Simulation summary

formula; space group; system; experimental value; method; result
hexagonal AgCdCe; P6_3/mmc; -; -; r2SCAN meta-GGA; "density 8.45 g/cm³; ΔE vs. competing phases -11 meV per atom; Fermi-level density of states 0.65 per eV per atom"
InGaAl2O6; Pna21; -; -; r2SCAN meta-GGA; "density 5.38 g/cm³; ΔE vs. competing phases 43 meV per atom; cohesive energy 5.54 eV atom⁻¹"
orthorhombic AuHgK; Pnma; -; -; r2SCAN meta-GGA; "density 8.75 g/cm³; ΔE vs. competing phases -10 meV per atom; cohesive energy 1.92 eV atom⁻¹; Fermi-level density of states 0.25 per eV per atom"
tetragonal InNaS2; I-42d; -; -; r2SCAN meta-GGA; "density 3.16 g/cm³; ΔE vs. competing phases 38 meV per atom; cohesive energy 3.41 eV atom⁻¹"
tetragonal HgMgP4Sn2; I-4; -; -; r2SCAN meta-GGA; "density 4.83 g/cm³; ΔE vs. competing phases 36 meV per atom; cohesive energy 2.99 eV atom⁻¹"
tetragonal Ag5CaIn; I-4m2; -; -; r2SCAN meta-GGA; "density 8.16 g/cm³; ΔE vs. competing phases 5 meV per atom; cohesive energy 2.88 eV atom⁻¹; Fermi-level density of states 0.41 per eV per atom"
tetragonal Al4Fe5; I4/mmm; -; -; r2SCAN meta-GGA; "density 5.53 g/cm³; ΔE vs. competing phases 71 meV per atom; cohesive energy 4.36 eV atom⁻¹; Fermi-level density of states 0.49 per eV per atom"
orthorhombic Ag2BiO3; Pnn2; -; -; r²SCAN+rVV10; "density 8.74 g/cm³; ΔE vs. competing phases -4 meV per atom; cohesive energy 3.58 eV atom⁻¹"
monoclinic Bi2Pt2Sr; P2_1/m; -; -; r2SCAN meta-GGA; "density 11.62 g/cm³; cohesive energy 4.17 eV atom⁻¹; Fermi-level density of states 0.41 per eV per atom"
orthorhombic Ir5Mo; Cmmm; -; -; r2SCAN meta-GGA; "density 20.36 g/cm³; ΔE vs. competing phases 17 meV per atom; cohesive energy 7.10 eV atom⁻¹; Fermi-level density of states 0.66 per eV per atom"
Mo3C2; R-3c; -; -; r2SCAN meta-GGA; "density 8.86 g/cm³; ΔE vs. competing phases 75 meV per atom; cohesive energy 6.48 eV atom⁻¹; Fermi-level density of states 0.75 per eV per atom"
triclinic CO36Si12Sr12; P1; non-spin-polarized; -; r2SCAN meta-GGA; "density 3.60 g/cm³; cohesive energy 6.20 eV atom⁻¹"
orthorhombic NPSc3; Pnma; -; -; r2SCAN meta-GGA; "density 3.77 g/cm³; ΔE vs. competing phases 86 meV per atom; cohesive energy 5.56 eV atom⁻¹; Fermi-level density of states 0.47 per eV per atom"
Zr4BN2; Cmcm; -; -; r2SCAN meta-GGA; "density 6.72 g/cm³; ΔE vs. competing phases 56 meV per atom; cohesive energy 6.85 eV atom⁻¹; Fermi-level density of states 0.31 per eV per atom"
rhombohedral BiSe2Tl; R-3m; -; -; r²SCAN+rVV10; "density 8.05 g/cm³; ΔE vs. competing phases -48 meV per atom; cohesive energy 3.08 eV atom⁻¹"
tetragonal As2CdO8Zr; I-4m2; -; -; r²SCAN+rVV10; "density 5.49 g/cm³; ΔE vs. competing phases 22 meV per atom; cohesive energy 5.05 eV atom⁻¹"
orthorhombic NbPV2; Cmcm; -; -; r²SCAN+rVV10; "density 6.74 g/cm³; ΔE vs. competing phases -31 meV per atom; cohesive energy 5.85 eV atom⁻¹; Fermi-level density of states 0.50 per eV per atom"
hexagonal GaZr35; P-6m2; non-spin-polarized; -; r2SCAN meta-GGA; "density 6.48 g/cm³; cohesive energy 5.62 eV atom⁻¹; Fermi-level density of states 0.75 per eV per atom"
rhombohedral C2CaF6O6S2; R-3; -; -; r²SCAN+rVV10; "density 2.28 g/cm³; ΔE vs. competing phases 152 meV per atom; cohesive energy 4.59 eV atom⁻¹"
FER-type zeolite O2Si; Immm; -; "O2Si (amorphous): density = 2.27 g/cm³ (300 K); O2Si (phase not stated): cohesive energy = 424 kcal/mol, or 6.13 eV per atom"; r2SCAN meta-GGA; "density 1.77 g/cm³; ΔE vs. competing phases 19 meV per atom; cohesive energy 6.45 eV atom⁻¹"
stannite-type Cu2GeHgTe4; -; -; density = 6.783 g/cm³ (stannite, 300 K, X-ray); r2SCAN meta-GGA; "density 6.59 g/cm³; ΔE vs. competing phases 1 meV per atom; cohesive energy 2.80 eV atom⁻¹; Fermi-level density of states 0.03 per eV per atom"
beta-BiKSe2; -; -; -; r²SCAN+rVV10; "density 5.63 g/cm³; ΔE vs. competing phases -66 meV per atom; cohesive energy 3.15 eV atom⁻¹"
monoclinic Ba2BiO6Ta; -; -; -; r²SCAN+rVV10; "density 8.08 g/cm³; ΔE vs. competing phases 4 meV per atom; cohesive energy 6.05 eV atom⁻¹"
Ni13Pt2; P-1; -; -; r2SCAN meta-GGA; "density 10.90 g/cm³; ΔE vs. competing phases 91 meV per atom; cohesive energy 4.75 eV atom⁻¹; Fermi-level density of states 0.94 per eV per atom"
monoclinic CaF5Ni; C2/c; -; -; r2SCAN meta-GGA; "density 3.29 g/cm³; ΔE vs. competing phases 33 meV per atom; cohesive energy 4.49 eV atom⁻¹"
pyrochlore Hf2Nd2O7; -; -; density = 8.38 g/cm³; r2SCAN meta-GGA; "density 8.30 g/cm³; ΔE vs. competing phases -67 meV per atom"
rhombohedral Bi3Te4; R-3m; -; -; rev-vdW-DF2; "density 7.82 g/cm³; ΔE vs. competing phases 49 meV per atom; Fermi-level density of states 0.49 per eV per atom"
orthorhombic HfO6Sn2; Pbcn; -; -; r2SCAN meta-GGA; "density 7.86 g/cm³; ΔE vs. competing phases 24 meV per atom; cohesive energy 5.81 eV atom⁻¹"
Cu2Pd3Se4; P21/c; -; density = 8.02 g/cm³ (jagueite, natural, slightly Ag-bearing, X-ray density); DFT (PBEsol); "density 8.32 g/cm³; ΔE vs. competing phases 3 meV per atom; Fermi-level density of states 0.24 per eV per atom"
γ-O8Pb3V2; -; -; -; r2SCAN meta-GGA; "density 7.49 g/cm³; ΔE vs. competing phases 22 meV per atom; cohesive energy 5.17 eV atom⁻¹"
orthorhombic Cd2O4Sn; Pbam; -; -; r²SCAN+rVV10; "density 7.70 g/cm³; ΔE vs. competing phases -18 meV per atom; cohesive energy 4.12 eV atom⁻¹"
monoclinic FePd2Pt2; C2/m; -; -; r2SCAN meta-GGA; "density 14.92 g/cm³; ΔE vs. competing phases 42 meV per atom; cohesive energy 5.02 eV atom⁻¹; Fermi-level density of states 0.90 per eV per atom"